Simulation summary

formula  symmetry  case  functional  remark  result  measured
monoclinic rubidium cadmium zinc sulfide Rb$_2$CdZn$_2$S$_4$(010) surface  C2/m  7.7 Å slab  GAM  -  electron affinity (EA) 3.09 eV  -
CsKPdH4  I-4m2  (100) surface, 15.2 Å film  DFT-PBEsol  -  IP 4.48 eV  -
tetragonal AuAg$_2$GeSe$_4$  I$\bar{4}$  substitutional Sb impurity at the Ag site (site 2 of 2), on 1 of 8 sublattice sites  AM05  doubtful: it includes the strain energy of another functional's geometry  substitution energy E$_{sub}$ -0.40 eV  -
trigonal CaCu$_2$AsSb  P3m1  -  hybrid DFT (HSE06)  -  calculated band-gap energy 0.00 eV  -
alpha-germanium telluride  -  substitutional Zn impurity at the Ge site, on 1 of 16 sublattice sites  DFT (r2SCAN)  -  length of lattice vector a 4.186 Å; unit-cell edge length c 11.19 Å; avg. dopant–NN distance (6 neighbors) 3.222 Å; relative change in mean atomic volume 0.808 %  -
orthorhombic MoSeTe  Imm2  2D sheet, 1 monolayer  rVV10  -  electron affinity (EA) 4.04 eV  -
monoclinic cadmium mercury selenide Cd$_5$HgSe$_6$  Cm  substitutional I impurity at the Se site (site 4 of 6), on 1 of 18 sublattice sites  DFT (LDA)  doubtful: it includes the strain energy of another functional's geometry  substitution energy E$_{sub}$ 0.45 eV  -
hexagonal Ba-Au-Bi compound BaAu$_3$Bi$_3$  P6$_3$/m  -  DFT-PBEsol  -  density of states within about 0.4 eV of the Fermi energy 0.383 states/eV per atom  -
rhombohedral Ti-Mo compound Ti$_3$Mo$_2$(0001) surface  R$\bar{3}$m  18.3 Å slab  DFT (r2SCAN)  -  density of states within about 0.2 eV of the Fermi energy 1.143 states/eV per atom  -
hexagonal scandium zirconium tin carbide ScZrSnC(11$\bar{2}$0) surface  P6$_3$mc  5.0 Å slab  DFT (r2SCAN)  -  E$_{surf}$ 1.86 J/m2  -
Sr2LaYO8  Cm  -  DFT (r2SCAN)  -  density of states within about 0.4 eV of the Fermi energy 0.860 states/eV per atom; Hill shear modulus 24.39 GPa; Young's modulus (Voigt–Reuss–Hill average) 66.28 GPa; highest Γ-point phonon frequency of the simulation cell 1040 cm⁻¹; excess enthalpy over a mechanical mixture of C2/m SrLaO$_4$ and C2/m SrYO$_4$ 5.995 meV per atom; Poisson's ratio (Hill) 0.359  -
Hf-V-Ga compound HfVGa  -  film with its surfaces parallel to the (100) planes, ~9 Å thick, indexed on the ordered crystal's axes, outermost Ga replaced by Al  DFT-PBEsol  -  vacuum work function 4.06 eV  -
rhombohedral cesium sodium arsenide Cs$_3$Na$_3$As$_2$  R$\bar{3}$m  neutral Li interstitial, 32-atom simulation cell  hybrid DFT (HSE06)  -  calculated largest spacing between adjacent energy levels near the Fermi level 0.670 eV; calculated occupied-unoccupied gap 0.000 eV  -
hexagonal hafnium molybdenum silicide HfMoSi(10$\bar{1}$0) surface  P$\bar{6}$2m  18.2 Å slab  TASK  -  vacuum work function 3.73 eV  -
tetragonal Ca-Ni-In compound CaNi$_2$In$_2$(100) surface  I4/mmm  4.3 Å slab  DFT (r2SCAN)  -  vacuum work function 3.55 eV  -
ordered inverse spinel zinc orthotitanate  -  substitutional Co impurity at the Zn site (6-fold site), on 1 of 8 sublattice sites  DD-RSH-CAM  -  calculated largest spacing between adjacent energy levels near the Fermi level 5.331 eV; calculated occupied-unoccupied gap 5.331 eV; net spin magnetization integrated over the cell 3 μ_B; highest spin magnetic moment among all atomic sites 2.782 μ_B  undoped Zn2TiO4 (cubic inverse spinel, Fd-3m): optical gap = 3.56 eV (direct Tauc plot, phase assigned within multiphase powder, diffuse reflectance Tauc plot)